Simulation summary

InGaZnO₄ quenched into the amorphous state at 3 K ps⁻¹, O atom (bonded to 1 In and 2 Ga; 3.53 Å from the defect) at interstitial H (charge +1; as a hydroxyl; nearest metals Zn at 2.4 Å, In at 2.6 Å, In at 2.7 Å, Zn at 2.9 Å and Zn at 3.0 Å) / DFT (r2SCAN) (remark: such values missed their lab check; a learned potential made the glass) / ¹⁷O quadrupole coupling constant (C_Q) 4.32 MHz / electric field gradient asymmetry parameter 0.32
amorphous In-Ga-Zn-O (In:Ga:Zn = 10:1:1), O atom (bonded to 3 In; 3.43 Å from the defect) at an O vacancy (charge 0; the missing O was bonded to 4 In; nearest metals In at 2.0 Å, In at 2.0 Å, In at 2.5 Å, In at 3.0 Å and Zn at 3.4 Å) / LAK on r²SCAN geometries (remark: such values missed their lab check; a learned potential made the glass; it may ionize in a larger cell) / ¹⁷O quadrupole coupling constant (C_Q) 5.83 MHz
amorphous In-Ga-Zn-O (In:Ga:Zn = 3:1:2), O atom (bonded to 1 Ga and 2 Zn at 1.80 to 1.89 Å), defect-free, melt-quenched sample 6 / LAK on r²SCAN geometries (remark: such values missed their lab check; a learned potential made the glass) / ¹⁷O quadrupole coupling constant (C_Q) 4.38 MHz
amorphous In-Ga-Zn-O (In:Ga:Zn = 5:1:3), O atom (bonded to 3 In at 2.11 to 2.21 Å), defect-free, melt-quenched sample 1 / DFT (r2SCAN) (remark: such values missed their lab check; a learned potential made the glass) / ¹⁷O quadrupole coupling constant (C_Q) -3.51 MHz / electric field gradient asymmetry parameter 0.83
amorphous In-Ga-O with In:Ga = 3:1, O atom (bonded to 3 In at 2.02 to 2.21 Å), defect-free, melt-quenched sample 1 / LAK on r²SCAN geometries (remark: such values missed their lab check; a learned potential made the glass) / ¹⁷O quadrupole coupling constant (C_Q) 4.78 MHz
amorphous In-Ga-Zn-O (In:Ga:Zn = 2:1:1), O atom (bonded to 2 In and 2 Zn; 2.78 Å from the defect) at an O vacancy (charge +2; the missing O was bonded to 3 In; nearest metals In at 2.2 Å, In at 2.5 Å, Ga at 2.7 Å, Zn at 2.7 Å and Zn at 2.8 Å) / DFT (r2SCAN) (remark: such values missed their lab check; a learned potential made the glass; includes a lasting rearrangement of the glass) / ¹⁷O quadrupole coupling constant (C_Q) -2.88 MHz / electric field gradient asymmetry parameter 0.52
amorphous In-Ga-Zn-O (In:Ga:Zn = 1:3:6), O atom (bonded to 2 Ga and 1 Zn; to 2 Ga and 2 Zn without the defect; 2.87 Å from the defect) at an O vacancy holding one H (charge -1; as H on metal; the missing O was bonded to 1 In, 1 Ga and 1 Zn; nearest metals Ga at 2.1 Å, Zn at 2.3 Å, Zn at 3.1 Å, In at 3.4 Å and Zn at 3.5 Å) / DFT (r2SCAN) (remark: such values missed their lab check; a learned potential made the glass; it may ionize in a larger cell; metals trap two of the electrons, and in HSE06 such forms are almost never as stable as charge +1) / ¹⁷O quadrupole coupling constant (C_Q) 4.18 MHz / electric field gradient asymmetry parameter 0.44
amorphous In2O3, O atom (bonded to 4 In; 2.87 Å from the defect) at an O vacancy holding two H (charge 0; as two H on metals; the missing O was bonded to 4 In; nearest metals In at 2.0 Å, In at 2.1 Å, In at 2.9 Å, In at 3.2 Å and In at 3.6 Å) / DFT (r2SCAN) (remark: such values missed their lab check; a learned potential made the glass; the structure isn't a minimum in HSE06) / ¹⁷O quadrupole coupling constant (C_Q) 2.13 MHz / electric field gradient asymmetry parameter 0.31